Computed values

We ran PBEsol on antisite disorder in Pt-Al compound Pt2Al3 in P-3m1 (long-range order parameter 0.75, where 1 is ordered and 0 random) and found that its shortest distance from Pt to the nearest Pt is 2.62 Å, its shortest distance from Pt to the nearest Al is 2.35 Å and its shortest distance from Al to the nearest Al is 2.56 Å.